{"compound": "Rh(100) with adsorbed NH₂N", "method": "rev-vdW-DF2", "remark": "this method missed its lab check", "formation energy with NH₃(g) and H₂(g) as reference states [eV]": 0.87}
{"compound": "amorphous In-Ga-Zn-O (In:Ga:Zn = 1:1:2)", "system": "Ga atom (with a share of the trapped electrons; neighbours O at 1.89, 1.90 and 1.91 Å; nearest metal In at 2.66 Å; 1.63 Å from the defect) at an O vacancy holding one H (charge -1; as H on metal; the missing O was bonded to 1 In, 1 Ga and 2 Zn; nearest metals In at 1.6 Å, Ga at 1.6 Å, Zn at 2.5 Å, Ga at 2.9 Å and Zn at 2.9 Å)", "method": "r2SCAN ΔSCF", "remark": "not checked against measurements; a learned potential made the glass; metals trap two of the electrons, and in HSE06 such forms are almost never as stable as charge +1; without the cell's charged background, about 0.2 eV higher per unit of positive charge", "Ga 2p core-level binding energy shift relative to the Ga average in the defect-free film [eV]": -0.57}
{"compound": "gas-phase ligand exchange Pt(CH₃)₂(cod) + SiH₂I₂ ⟶ Pt(CH₃)I(cod) + SiH₂ICH₃", "system": "cod: 1,5-cyclooctadiene", "method": "r2SCAN-D4//ωB97X-D3(BJ)", "remark": "not checked against measurements; part of the path wasn't followed, so the barrier may be higher", "TS enthalpy at 298 K relative to separated reactants (singlet pathway, step 2 of 2) [kJ mol⁻¹]": 86.2}
{"compound": "MoSi₂", "space_group": "I4/mmm", "system": "interstitial P diffusion, P kick-out mechanism on the Si sublattice, rate-limiting saddle for [001] diffusion, 2 Si and 4 Mo around P, host Si relaxed off-site", "method": "r2SCAN", "vibrational quantum of P for the lower of two modes orthogonal to the reaction coordinate (rigid host) [meV]": 51, "upper local-mode energy ħω_⊥ of phosphorus transverse to the path (frozen host) [meV]": 60}
{"compound": "O vacancy near the interface of monoclinic HfO₂(001) on amorphous SiO₂", "system": "d = 0.8 Å from interface 2 into m-HfO₂", "method": "r2SCAN", "remark": "one site in one model; a metastable level in HSE06; the defect moves or rebonds away from this site; the same calculation in HSE06 missed its lab check", "CTL (+2/+1) relative to the m-HfO₂ VBM [eV]": 3.73, "CTL (+1/0) relative to the m-HfO₂ VBM [eV]": 3.57}
{"compound": "monoclinic ZrO2", "space_group": "P21/c", "system": "N on O's site next to Ti on Zr's site, charge +4, at a 3-fold site of O, C1 symmetry, local vibrational mode: the highest of 2, mainly a stretch of O-N", "method": "r2SCAN", "remark": "its lab check passed, but had no case like this", "harmonic wavenumber ν̃ [cm^-1]": 1146, "harmonic LVM frequency (defect nitrogen as ¹⁵N instead of ¹⁴N) [cm^-1]": 1123, "harmonic LVM frequency with one ¹⁶O located 1.34 Å from the defect N replaced by ¹⁸O [cm^-1]": 1127}
{"compound": "gas-phase oxidative addition Ru(CH3)Cp(CO) + H2O → RuH(CH3)Cp(OH)(CO)", "method": "r2SCAN-D4//ωB97X-D3(BJ)", "remark": "the same calculation in ωB97M-V missed its lab check on transition metals' reaction enthalpies; the path may end in a higher isomer of the product", "reaction enthalpy ΔH_r (298 K) [kJ mol⁻¹]": -13.0}
{"compound": "Ir", "space_group": "Fm-3m", "system": "triangular Ir island of 6 atoms on the (111) surface, enclosed by triangular-microfacet (B) steps, one atom high on bulk lattice sites, without reconstruction, 6×6 slab supercell", "method": "PBEsol", "electron work function [eV]": 5.2}
{"compound": "hydroxylated monoclinic HfO2(001), with 7.6 bridging OH per nm²", "system": "reaction O-H* + O-SiH(NMe2)2* → (O)2SiH(NMe2)* + HNMe2 (later ligand exchange; following O-H* + SiH(NMe2)3 → O-SiH(NMe2)2* + HNMe2; the grafted Si is bonded to one O of the surface), 1.06 nm² cell", "method": "r2SCAN+rVV10", "saddle-point distance R(H···N) of the bond formed in the reaction [Å]": 2.53, "saddle-point distance R(Si···O) of the bond formed in the reaction [Å]": 2.08, "saddle-point distance R(O···H) of the bond broken in the reaction [Å]": 0.97, "saddle-point distance R(Si···N) of the bond broken in the reaction [Å]": 1.75}
{"compound": "amorphous Si₄₀O₇₀ cell representing SiOₓ at x = 1.75", "system": "reaction Si-Si + HBr → Si-Br + H-Si of one molecule with one Si-Si bond, at one 2.3 Å bond picked for a low product, with the attacked Si bonded to 3 O and 1 Si, and the leaving Si to 3 O and 1 Si at angles of 110°, 110° and 111° to the bond, at the transition state", "method": "r2SCAN+rVV10", "remark": "the glass is a bond-switching model; other bonds change too", "Bader atomic charge Q of the attacked silicon centre [e]": 2.96, "partial charge (Bader) on the leaving Si [e]": 2.65, "Bader charge q of the Br from the incoming molecule [e]": -0.39, "partial charge (Bader) on the transferred H [e]": -0.36}
{"compound": "Ag/Re(0001) (single adatom, B step, triangular microfacet)", "method": "r2SCAN+rVV10", "nearest-neighbour distance to Re at the foot of the step [Å]": 2.75, "q_B at the foot of the step [e]": -0.06, "absolute Hirshfeld spin magnetic moment at the base of the step [μB]": 0.00}
{"compound": "hydroxylated α-Al₂O₃(0001) slab with 15.3 bridging OH per nm² of surface", "system": "ordered monolayer of the silanetriol C6H3F5O3Si (O-H* + R-Si(OH)3 → O-Si(OH)2R* + H2O, R = pentafluorophenyl)", "method": "rev-vdW-DF2", "remark": "not checked against measurements; the silanes aren't cross-linked; a small difference, which magnifies errors", "ΔE per added molecule (2.56 → 3.41 molecules/nm², ΔE < 0 favorable) [eV]": 0.5}
{"compound": "hydroxylated (101) face of α-cristobalite SiO₂ with 4.9 OH nm⁻² present as single silanols", "system": "band of the Si-O stretch of O bonded to Hf and Si (mixed with the Hf-O stretch of O bonded to Hf and Si; one mode per cell) at the reacting site before the step Hf-O-H* + SiH(NMe2)3 → Hf-O-SiH(NMe2)2* + HNMe2 (earlier: HfCl4 binds at O-H and loses Cl as HCl, then H2O replaces the grafted group's Cl with OH, releasing HCl (three times)), in-plane cell area of 1.6 nm²", "method": "r2SCAN+rVV10", "remark": "such values missed their lab check in r2SCAN+rVV10", "band position (harmonic approximation) [cm^-1]": 1051, "harmonic freq. (deuterated, H → D) [cm^-1]": 1046}
{"compound": "clean Ta(110)", "system": "ordered monolayer of the thiol C7H8S (R-SH → RS* + ½ H2, R = benzyl), surface density 4.35 molecules per nm², 2 in each cell", "method": "BEEF-vdW on rev-vdW-DF2 geometries", "remark": "not checked against measurements; a packing with broken molecules is lower, so the layer may not last", "energy of reaction per attached molecule starting from the unfunctionalised substrate and the gas (negative if downhill) [eV]": -2.58}
{"compound": "β-N₄Si₃", "system": "Ag replacing Si (AgSi), charge -2, spin 1/2, about Cs symmetry, nucleus: N with 2 Si at 1.63 to 1.64 Å and 1 Ag at 2.09 Å, 2.09 Å from the atom with the most spin, mean of 2 alike", "method": "DD-PBE0 on HSE06 geometries", "¹⁴N Fermi contact hyperfine constant [MHz]": 3.51, "axial part b of the ¹⁴N hyperfine interaction (A∥ = a_iso + 2b) [MHz]": 2.32, "¹⁴N quadrupole coupling constant e²qQ/h [MHz]": -0.91, "integrated spin magnetization in the atom's Voronoi volume [electrons]": 0.042}
{"compound": "substitutional Ga on an Hf site near the amorphous HfO₂/amorphous InGaZnO₄ interface", "system": "a-HfO₂ side, 1.7 Å from interface 2, site with 6 O nearest neighbors", "method": "TASK", "remark": "one site in one model; shallow levels aren't counted", "thermodynamically stable charge state with E_F at the valence band maximum of amorphous InGaZnO₄ [e]": 1, "thermodynamically stable charge state for E_F at the a-InGaZnO₄ CBM [e]": -1}
{"compound": "the gas-phase abstraction Ru(MeCp)2 + O → Ru(cyclo[C(CH2)CHCHCHCH])(MeCp) + OH", "method": "ωB97X-D3(BJ)", "entropy of activation at 298 K and 1 bar relative to the separated reactants on the triplet path [J/(mol K)]": -112.0, "ΔE_ZPE (triplet TS minus separated reactants) [kJ mol⁻¹]": -14.7}
{"compound": "aqueous cleavage of the Sn-O bond of Sn(CH3)2(OH)-OSn(OH)2CH3 (a cluster model of a tin-oxo resist) by H2O2 (keeping its O-O bond)", "system": "microsolvated by 3 extra waters, 1 mol/L etchant, metal binds the entering ligand first", "method": "PBE0-D3(BJ)/SMD//B3LYP-D4", "remark": "this method missed its lab check; the change with temperature is unreliable; rough, as its top isn't a saddle; the metal has fewer neighbors than in many solids, so may react far more easily than its film; the metal may hold too few waters; ωB97M-V's barriers on metals are below measured ones; forms with a further bridge, which can be much lower, were left out", "log10 of the per-bond transition state theory rate in s⁻¹ at 80 °C in 1 M etchant": 8.5}
{"compound": "the aqueous cleavage of the Ge-Si bond of Ge(SiH3)3-SiH3 (a cluster model of SiGe) by NH2O⁻", "system": "3 further explicit waters, etchant at 1 mol/L, an alternative to the lowest path found, direct path with no adduct", "method": "r2SCAN-D4/SMD//B3LYP-D4", "remark": "this method missed its lab check; ωB97M-V's barriers for Ge and SiGe are far above those from measured etch rates", "largest free energy barrier at 25 °C measured from the reactants or any preceding minimum [kJ mol⁻¹]": 146.6}
{"compound": "amorphous In-Ga-Zn-O (In:Ga:Zn = 3:1:2)", "system": "Zn atom (bonded to 4 O; 3.01 Å from the defect) at two interstitial H from a split H2 (charge 0; as one H on metal and a hydroxyl; the metals nearest to either H are Zn at 1.6 Å, Zn at 1.9 Å, Ga at 2.3 Å, Zn at 2.5 Å and In at 2.7 Å)", "method": "r2SCAN", "remark": "not checked against measurements; a learned potential made the glass; includes a lasting rearrangement of the glass; with the core hole its sign may differ", "initial-state zinc 1s core-electron binding energy minus its mean value in the film without defects [eV]": 0.35, "change in the atom's initial-state Zn 1s binding energy on introducing the defect [eV]": -0.07}
{"compound": "reaction Cu(hfac)(vtms)* → Cu(CF3C(O)CC(CF3)O)(vtms)* + H* on Al-terminated θ-CuAl2(001) precovered with 13.7 H per nm²", "system": "1.83 nm² cell, hfac: hexafluoroacetylacetonate, vtms: vinyltrimethylsilane, SiC5H12", "method": "harmonic transition-state theory on rev-vdW-DF2", "remark": "this method missed its lab check on clean surfaces' barriers; the barrier may be far too high, as the path may not begin at the reactant's lowest pose; the surface itself rearranges; the layer rearranges into a higher form than its reference, and a lower one may exist; may include a further rebuilding of the surface; may be too fast, as any rise to the separated fragments isn't counted", "log10 of the reactive uptake coefficient at 300 °C, excluding site blocking by the layer": -9.3}
{"compound": "Ir at the Σ9 (221)[1-10] symmetric tilt grain boundary in bcc Mo", "system": "one solute atom per 0.89 nm²", "method": "RPBE", "remark": "the same calculation in r2SCAN missed its lab check", "solute segregation energy to the lowest-energy site from a substitutional site in bulk Mo (negative if bound) [eV]": -1.57}
{"compound": "zinc-blende-type AlN alloyed with B and Lu at cation fractions of 4.17% and 4.17%, respectively", "system": "fully relaxed, single Al₄₄B₂Lu₂N₄₈ SQS", "method": "HSE06 on r2SCAN+rVV10 geometries", "remark": "not checked against measurements", "VBO vs. wurtzite phase, anion-site alignment [eV]": 0.07, "CBM relative to wurtzite CBM (aligned at the anions) [eV]": -1.14}
{"compound": "amorphous In-Zn oxide (In:Zn = 1:2)", "system": "O atom (bonded to 2 In and 1 Zn; 2.92 Å from the defect) at an O vacancy holding one H (charge -1; as H on metal; the missing O was bonded to 3 In and 1 Zn; nearest metals In at 2.2 Å, In at 2.2 Å, Zn at 2.3 Å, In at 2.3 Å and In at 3.1 Å)", "method": "r2SCAN", "remark": "not checked against measurements; a learned potential made the glass; it may ionize in a larger cell; metals trap two of the electrons, and in HSE06 such forms are almost never as stable as charge +1; without the cell's charged background, about 0.2 eV higher per unit of positive charge; with the core hole its sign may differ", "initial-state oxygen 1s core-electron binding energy minus its mean value in the film without defects [eV]": -0.51, "change in the atom's initial-state O 1s binding energy on introducing the defect [eV]": 0.07}
{"compound": "Mo(110)/w-Al₀.₆₇Sc₀.₃₃N(0001)/Mo(110) capacitor in short circuit", "system": "8 cation planes thick, ordered alloy with zigzag chains of the rarer cation, bcc Mo strained to fit the film, abrupt single-domain model, polarized from bottom to top, with one N moved from the film's outermost layer into the electrode at the bottom interface, one per 83 Å², neutral cell, planes counted from the interface that the polarization points away from", "method": "r2SCAN+rVV10", "remark": "not checked against measurements", "polar cation–anion offset (out of plane, cation plane no. 7) [Å]": 0.51, "polar cation–anion offset (out of plane, cation plane no. 8) [Å]": 0.54}
{"compound": "copper (111) (clean starting surface, added nitrogen coverage 4.6 nm⁻²)", "system": "recoil ejection of CuN from the surface, whole CuN group kicked away from the surface along its normal, ligands shared with neighbours included, 8 Cu-Cu, 1 Cu-N and 3 N-Cu surface bonds, Cu 0.27 Å below the topmost atom, 0.66 nm² slab cell at 0 K, single trajectory, 8.228 eV recoil, fragment = kicked atoms and clinging ligands, less whatever has broken away", "method": "r2SCAN molecular dynamics", "kinetic energy of the departing fragment along the surface normal at t = 148.95 fs [eV]": 1.00, "kinetic energy of the departing fragment along the surface normal at t = 174.22 fs [eV]": 0.69, "kinetic energy of the departing fragment along the surface normal at t = 177.02 fs [eV]": 0.68}
{"compound": "HfO₂:(Sc,H) in the polar Pca2₁ phase, 6.25% cation-site Sc and 3.12% anion-site H", "system": "stress-free, one Hf₃₀Sc₂O₆₂H₂ SQS, homogeneous ferroelectric reversal, oxygen shifting across the cation planes via the Pbcm phase", "method": "r2SCAN+rVV10", "remark": "not checked against measurements", "ΔE_sw (switching barrier) [meV per formula unit]": 157.6, "energy difference between the reversed and initial states at fixed dopant positions [meV per formula unit]": -0.1, "spontaneous polarization P_s (half the switched charge along c) [μC/cm2]": 66.8}
{"compound": "Br-adsorbed ZrN(100) (θ = 9.5 Br/nm², initially adsorbate-free surface)", "system": "reaction Br(g) → Br(surface), surface area of 0.84 nm² per cell", "method": "RPBE//r2SCAN+rVV10", "remark": "not checked against measurements", "average ΔE of reaction over the coverage range from zero to the present coverage [eV]": -2.70}
{"compound": "h-BN", "system": "Mg–N complex (MgB–NB), at the measured lattice, charge +2, spin 1/2, about C1 symmetry, nucleus: B with 3 N at 1.43 to 1.46 Å, 1.43 Å from the atom with the most spin", "method": "HSE06", "remark": "in a test radical the isotropic part was over 25% off the all-electron value", "isotropic ¹¹B hyperfine coupling constant [MHz]": -15.0, "b(¹¹B) (A∥ = a + 2b) [MHz]": 5.34}
{"compound": "Mo_i in amorphous Sc₂O₃", "system": "most stable site in each amorphous cell, cell-averaged", "method": "PBEsol on r2SCAN geometries", "remark": "not checked against measurements; a learned potential made the glass; charge or spin leaves the guest in some cells", "transition level (+/3+) above E_v [eV]": 3.13, "donor level (0/+) above E_v [eV]": 3.29}
{"compound": "Si₂Ti", "space_group": "Cmcm", "system": "Li diffusion via vacancies, substituting for Si, with an Si vacancy partner, cell setting a < c < b, rich conditions bounded by the elemental phases or by spontaneous vacancy formation, other compounds neglected", "method": "RPBE on r2SCAN geometries", "remark": "the same calculation in r2SCAN missed its lab check; diffusion in real samples may be far faster", "Ti-rich activation energy for diffusion via equilibrium vacancies [eV]": 0.90, "Si-rich activation energy for diffusion via equilibrium vacancies [eV]": 1.59}
{"compound": "clean Ge(100)-p(2×2) with buckled dimers", "system": "surface Ge atom (bonded to 3 Ge, and to S of the adsorbate; 0.7 Å below the adsorbate-free surface's top heavy atom) beside reacted SF4 (split into F2S (on Ge) and 2 × F (on Ge)), at a coverage of 0.78/nm²", "method": "PBEsol ΔSCF on r2SCAN+rVV10 geometries", "remark": "its lab check passed, but had no case like this; a 3p hole stands in for the 3d one; other products may be lower", "Ge 3d5/2 binding energy (referenced to the vacuum level of the adsorbate-free surface, calibrated to one measured line) [eV]": 34.39, "E_B(Ge 3d5/2) − E_B(substrate Ge 3d5/2) [eV]": 0.56}